Simulation summary

LaPtSi2 (R-3m) was studied in PET-OMAD-S (machine-learned potential), where its incompressibility equals 113 GPa.
Within MACE-MPA-0 (machine-learned potential), MgCuZn2 (Cmmm) is found to have an incompressibility of 69 GPa.
BaPt3O6 (Cmmm) was studied in PET-OMAD-S (machine-learned potential), where its incompressibility equals 185 GPa.
TaZrMo2P4 (Amm2) was studied in DFT (PBEsol), where its incompressibility equals 201 GPa.
Ti3ZnCu2Ga6 (C2/m) was studied in PET-OMat-S (machine-learned potential), where its incompressibility equals 107 GPa.
Sc2AlSiGe (Imm2) was studied in DFT (PBEsol), where its incompressibility equals 100 GPa.
Mg2V2O7 (C2/m) was studied in DFT (PBEsol), where its incompressibility equals 114 GPa.
HfTaCS (P-6m2) was studied in PET-MAD-S 1.6 (machine-learned potential), where its incompressibility equals 183 GPa.